Simulation summary

At the r2SCAN+rVV10 level, the removal of one surface atom as GaF3(g) on (0001)-oriented GaN with NH2 (θ = 0.75) and NH3 (θ = 0.25) preadsorbed on separate top Ga atoms, plus HF adsorbed at an areal density of 7.6 × 10¹⁴ cm⁻² (1.05 nm² supercell) (remark: not checked against measurements; an upper bound; the polar slab has an unscreened field) shows a ΔE_removal at the most favorable site found, with any ligands drawn from the surface of 7.83 eV.
At the HSE06+D3(BJ) level, a regular aluminum–oxygen bond near the interface of amorphous Al2O3 on monolayer MoS2 (2.1 Å into the amorphous Al2O3 from interface 1, total charge 0, reaction: among the atoms of Al-O + HF, a step that breaks Al-O, Al-O, Al-O and O-H and forms Al-O, Al-O and O-H) (remark: one path at one site in one model; may include a change elsewhere in the stack; not checked against measurements) shows an E_IS relative to neutral site + HF(g) of 0.01 eV and a final-state energy, E_FS, with the bare neutral site and HF in the gas phase as the energy zero of -0.33 eV.
At the transition-state theory with Eckart tunneling on ωB97M-V//ωB97X-D3(BJ) level, SnCl2 + PH3 → Sn(PH2)Cl + HCl (gas-phase protonolysis) (remark: this method missed its lab check on rates) shows a log10 of the ratio of reaction rate to collision rate at 100 °C in the high-pressure limit of -16.6, a log10 of the ratio of reaction rate to collision rate at 200 °C in the high-pressure limit of -13.9, a log10 of the ratio of reaction rate to collision rate at 300 °C in the high-pressure limit of -12.1 and a log10 of the ratio of reaction rate to collision rate at 400 °C in the high-pressure limit of -10.8.
At the HSE06 hybrid DFT level, the Ca_Zr-F_O complex in m-zirconium dioxide (charge 0, spin 1/2, on the O site with 3 Zr at a mean 2.09 Å, about C1 symmetry, nucleus: Zr with 7 O at 2.05 to 2.27 Å, 3.24 Å from the atom with the most spin) (remark: this charge is never the stable one; the isotropic part is numerically unsure by about 3 MHz; the isotropic part lacks core polarization) shows a smallest-magnitude principal value of the ⁹¹Zr hyperfine tensor of 3.40 MHz, a zirconium-91 principal hyperfine coupling (intermediate in magnitude) of 3.53 MHz and a zirconium-91 principal hyperfine coupling (largest in magnitude) of 3.80 MHz.
According to r2SCAN+rVV10, an M-phase (P21/c) Hf0.5Zr0.5O2 (-111) film with 8 layers of metal ions and vacuum on both sides (44 Å² in-plane cell with alternate Hf and Zr layers, 4 O replaced by 4 × 2 F at each of the two surfaces) (remark: not checked against measurements) has a cation layer 1–2 spacing change vs. bulk (layer 1 at surface, avg. of both sides) of 5.0 %, a cation layer 2–3 spacing change vs. bulk (layer 1 at surface, avg. of both sides) of 0.1 %, a cation layer 3–4 spacing change vs. bulk (layer 1 at surface, avg. of both sides) of 0.1 % and a cation layer 4–5 spacing change vs. bulk (layer 1 at surface, avg. of both sides) of 0.0 %.
According to rev-vdW-DF2, the band of the symmetric Ru-N stretch of NH2 bonded to two Ru (2 modes per cell) at the reacting site after the step N2H4 → NH2* + NH2* (N2H4 dissociates at its N-N bond) on bare Ru(0001) (1.0 nm² cell) (remark: the product may have lower forms) has a ⟨d⟩ of the stretching bonds of 2.116 angstrom.
According to PBEsol on r2SCAN geometries, a Ge_Al center in rhodium aluminide (Pm-3m) (remark: not checked against measurements) has a defect formation energy of dissolved Ge, chemical potentials fixed by bulk Ge and bulk Al of 1.63 eV.
At the rev-vdW-DF2 level, the reaction Rh(C2H4)2(acac)* → Rh(C2H4)2* + acac* on Rh(211) precovered with 11.2 H per nm² (1.78 nm² cell, acac: acetylacetonate) shows a rhodium-oxygen distance in the activated complex (bond being broken) of 2.81 angstrom, an imaginary frequency of the transition state (magnitude, rigid slab) of 50 cm-1, a q_Bader(ads) at the TS of -0.21 e and a ZPE difference between transition state and initial state of -0.05 eV.
At the r2SCAN+rVV10 level, Ti(OiPr)4 adsorbed on bare Cu2O(111) (non-dissociative adsorption, θ = 0.81 nm⁻²) shows a Bader charge on the adsorbate (net, positive for electron loss) of -0.05 e and a vacuum-level change caused by the adsorbate of -0.90 eV.
According to HSE06 on r2SCAN+rVV10 geometries, wurtzite AlN with Mg on 25% of the cation sites and Zr on 25% of the cation sites, with the dopants filling whole columns along c (stress-free, Al24Mg12Zr12N48 cell, lowest unconstrained path found for polarization reversal in 48 formula units) has a computed energy band gap (at the transition state) of 3.40 eV.
According to r2SCAN on HSE06 geometries, the La_Hf-Nb_Hf complex in monoclinic hafnia (charge +2, spin 1, about C1 symmetry, nucleus: O with 3 Hf at 2.13 to 2.16 Å, 1 O at 2.36 Å and 1 La at 2.37 Å, 2.36 Å from the atom with the most spin) has a N↑ − N↓ in the atom's Voronoi cell of 0.072 electrons.
At the r2SCAN ΔSCF on HSE06 geometries level, a Si atom (bonded to 3 Si at 2.35 to 2.42 Å; 0.0 Å from the defect's centre; 0.4 Å into the Si from the Si/SiO2 interface at the channel's lower face) at a Si dangling bond (backed by three Si) (charge -1; 0.4 Å into the Si from the Si/SiO2 interface at the channel's lower face) in a stack of ZrO2-on-SiO2 dielectric stack on the (001) surface of silicon (remark: atoms' shifts narrowly missed their lab check; one small model of the interface; the frozen core made Si's shifts 12% too large in test molecules) shows a silicon 2p core-electron binding energy relative to its average inside the Si with the defect absent of -1.38 eV.
At the PBEsol on rescaled r2SCAN geometries level, (110) cleavage with H occupying interstitial sites on the fracture plane in indium phosphide (F-43m) (H at 2.03 atoms per nm² = 1 per 2 primitive cells of the plane, no net charge, fracture between atomic planes spaced 2.09 Å, In+P-terminated on both sides) (remark: not checked against measurements; may be of another magnetic state) shows a change in relaxed ideal work of fracture per H atom (energy at the new surface minus that in the bulk, negative if embrittling) of -1.19 eV, a relative shift of the relaxed separation work from the pure-crystal value of -28.3 % and a relaxed cleavage energy (sum over both faces) of 0.990 J m⁻².
According to optB88-vdW//rev-vdW-DF2, the reaction CoH(PF3)4* → Co(PF3)4* + H* on Co(0001) (remark: the same calculation in rev-vdW-DF2 missed its lab check; it probably has a faster way to split) has a forward activation barrier from the adsorbed reactant of 0.31 eV and an E_TS − E(gas-phase reactant) of -0.47 eV.
According to DFT-LDA, a (111)-stacked superlattice of perovskite-structured BaTiO3 and CaTiO3 (1/1 cation-layer sequence, fully relaxed, R3 symmetry, pseudocubic axes in ascending order a ≤ b ≤ c) (remark: not checked against measurements; the cell is polar, so this may be a frozen ferroelectric's response) has an ionic polarisation using formal charges of 29.4 μC cm⁻².
At the HSE06 on r2SCAN+rVV10 geometries level, non-polar orthorhombic (Pbcn) HfO2 with Al on 6.25% of the cation sites and W on 3.12% of the cation sites (stress-free, one quasi-random Hf29Al2WO64 cell) (remark: not checked against measurements) shows an energy relative to the polar orthorhombic Pca2_1 phase of -34.4 meV per formula unit.
At the r2SCAN-D4//ωB97X-D3(BJ) level, the pre-reaction complex of the gas-phase ligand exchange Pt(CH2CHCH2)2 + Ga(CH3)3 → Pt(CH2CHCH2)(CH3) + Ga(CH2CHCH2)(CH3)2 (spin multiplicity 1) (remark: not checked against measurements) shows a relative enthalpy at 298 K (vs. separated reactants) of -42.3 kJ mol⁻¹.
According to r2SCAN meta-GGA, an O atom (bonded to 3 In and 1 Ga; 3.97 Å from the defect) at interstitial H (charge -1; as H on metal; nearest metals In at 1.8 Å, Zn at 2.5 Å, Ga at 2.9 Å, In at 3.1 Å and Ga at 3.1 Å) in a-InGaZnO4 (cooling rate 3 K/ps) (remark: not checked against measurements; a learned potential made the glass; usually not the lowest form at this charge; includes a lasting rearrangement of the glass; without the cell's charged background, about 0.2 eV higher per unit of positive charge; with the core hole its sign may differ) has an initial-state O 1s core-level shift (CLS) from the mean O binding energy in the defect-free film of -0.15 eV and a change in the atom's initial-state O 1s binding energy on introducing the defect of -0.19 eV.
At the HSE06 on r2SCAN geometries level, a Ga atom (bonded to 4 O; 3.36 Å from the defect) at an O vacancy holding one H (charge +1; as H on metal; the missing O was bonded to 2 Ga and 1 Zn; nearest metals Ga at 2.1 Å, Zn at 2.4 Å, Ga at 2.5 Å, Ga at 2.6 Å and Zn at 3.2 Å) in a-GaZnO (Ga:Zn = 2:1) (remark: such values missed their lab check; a learned potential made the glass) shows a C_Q (e²qQ/h) of ⁷¹Ga of -14.9 MHz.
According to r2SCAN + Landauer transport, Ni solute at the Σ5(001) twist GB in bcc Mo (on Mo sites, solute coverage 2.01 atoms/nm²) (remark: this method missed its lab check on pure metals' clean boundaries; may not be converged) has an increase in resistance-area product over the clean boundary of -0.080 fΩ m², a resistance-area product of 1.04 fΩ m², an average reflection probability R of 56.2 % and an area-normalised Landauer conductance, G/A of 0.5411 ×10¹⁵ S/m².
According to ωB97M-V//r2SCAN+rVV10, the ligand transfer F* + Al(C2H5)3 → C2H5* + AlF(C2H5)2, which hands C2H5 to a top Ga atom (originally bonded to 3 F and 2 O) on fluorinated β-Ga2O3(010), with 11.6 F per nm² (1.37 nm² cell) (remark: r2SCAN+rVV10 missed its lab check on barriers; a more strongly bound state lies off this path; the saddle may be that of another motion; the surface is metastable, as it has a lower form) has an effective barrier including desorption, defined as the largest rise from any state to a later state of 1.88 eV.
At the r2SCAN+rVV10 level, a single C atom on a pristine freestanding 1H-MoS2 monolayer (at a site where it displaces an atom of the sheet) (remark: bonds of the sheet break open) shows a distance from the centre plane of the sheet of 1.24 angstrom, an in-plane radial distance r from the defect center of 1.83 angstrom, a d_min(guest C–sheet S) of 1.62 angstrom and a d_min(guest C–sheet Mo) of 2.20 angstrom.
According to rev-vdW-DF2, the NH/CoAl(110) adsorption system (Al/Co-terminated, 6.6 Al(CH3)/nm² preadsorbed) (supercell area of 0.91 nm²) (remark: an adsorbed state may be short-lived) has a Bader charge on the adsorbate (net) of -1.10 e, a work function change upon adsorption, ΔΦ of -0.17 eV and a largest harmonic frequency of the adsorbed species of 3417 cm-1.
At the optB88-vdW//rev-vdW-DF2 level, the Zr(C2H5)F3* → ZrF3* + C2H5* step on Al-terminated D0₂₃ ZrAl3(110) (remark: this method puts whole depositions too far uphill) shows a reaction energy with each species adsorbed separately of 0.52 eV.